Calculated properties

With r²SCAN, we obtain for InGaBAlP₄ (Pm, no. 6) an electron effective mass of 0.45 mₑ.